Simulation summary

According to DFT (PBE), Nb7Ni6B8 [P6/m] has a net magnetic moment of 0.00 μB/atom. At the DFT (PBEsol) level, manganese(II) pyrophosphate (Mn<sub>2</sub>P<sub>2</sub>O<sub>7</sub>) [P2<sub>1</sub>/c] (remark: not the ground state) shows a net magnetic moment of 0.91 μB/atom. At the mBJ level, NiHfO3 [R3c] shows a net magnetic moment of 0.00 μB/atom. At the DFT (PBEsol) level, TaCoCu [Cmcm] shows a net magnetic moment of 0.18 μB/atom.